Crystal & Space group & Functional & Remark & Highest Γ-point phonon frequency [cm⁻¹] \\
\hline
K2Li3Br5 & C2/m & MACE-MPA-0 (machine-learned potential) & without LO-TO splitting & 322 \\
FePt2Ni6 & C2/m & EAM (force field) & without LO-TO splitting & 290 \\
NaAg$_{2}$AsO$_{4}$ & I$\bar{4}$2m & MACE-MPA-0 (machine-learned potential) & without LO-TO splitting & 726 \\
Cs$_{2}$SrPb$_{2}$Se$_{4}$ & C2/m & DFT-PBEsol & without LO-TO splitting & 176 \\
SrY$_{2}$F$_{8}$ & C2 & DFT-PBEsol & without LO-TO splitting & 474 \\
VCdI$_{4}$ & C2/m & rVV10 & without LO-TO splitting & 194 \\
CrIr$_{5}$ & P4/mmm & DFT-PBEsol & without LO-TO splitting & 268 \\
CaBiBS$_{4}$ & C2/m & rVV10 & without LO-TO splitting & 849 \\